Calculated properties

mBEEF gives Ca2SnGeP4 (I-4) a volume of 25.5 Å³/atom. PBEsol predicts that Sr4PbS5 (I4/m) has a lowest optical phonon at the zone centre (negative if imaginary) of 51.93 cm⁻¹, a mean electronic relative permittivity of 6.112, a long-wavelength refractive index (mean over directions) of 2.472 and a birefringence (extraordinary less ordinary index) of 0.233. HSE06 gives Mg2MnI6 (C2/m) (in the Mg2CaI6 lattice) a theoretical band gap of 3.71 eV. r2SCAN+rVV10 predicts that hexagonal zirconium monoxide (P-62m) (+5.4% [0001]/[1-100] shear strain) has a theoretical band gap of 0.00 eV. PBEsol gives AsNO (P32) an energy of formation of -0.16 eV/atom. mBEEF predicts that Ba2TiSnS6 (Fm-3m) has a density of states within about 0.2 eV of the Fermi level of 0.190 states/eV per atom. SevenNet-0 (machine-learned potential) predicts that Cu8Ge (I4/mmm) has a volume of 12.3 Å³/atom. PET-MAD-S 1.6 (machine-learned potential) predicts that PtPd2Ga (P4/mmm) has a lowest optical phonon at the zone centre (negative if imaginary) of 97.06 cm⁻¹. HLE16 gives AlPS3 (C2/m) a theoretical band gap of 1.69 eV. r²SCAN gives K2Sn2TeSe5 (P1) (remark: doubtful) a mean electron mass of 0.72 m_e. SCAN gives half-Heusler HfPtGe (pressure: 5 GPa) a volume of 18.2 Å³/atom. PET-OMAD-S (machine-learned potential) gives AuInTe2 (P1) a lowest optical phonon at the zone centre (negative if imaginary) of 16.20 cm⁻¹.